[rev-vdW-DF2] low-cristobalite SiO2(101) (single-silanol coverage: 4.9 nm⁻²), band of the C-H stretch of CH bonded to two C and Hf (5 modes per cell) at the reacting site before the step O-Hf(C5H5)(OH)2* + H2O → O-Hf(OH)3* + CpH (earlier: HfCp(NMe2)3 binds at O-H and loses NMe2 as HNMe2, then H2O replaces the grafted group's NMe2 with OH, releasing HNMe2 (twice)), 1.6 nm² cell: mean bond distance of the stretching bonds = 1.090 Å